HSE06 on r2SCAN geometries predicts that an O atom (bonded to 1 In, 1 Ga and 1 Zn at 1.83 to 2.16 Å) in amorphous InGaZnO4 (cooled at 270 K/ps) (defect-free, quenched sample 4) (remark: such values missed their lab check; a learned potential made the glass; the sign means little, as η is near 1) has a quadrupole coupling C_Q of ¹⁷O of -4.83 MHz.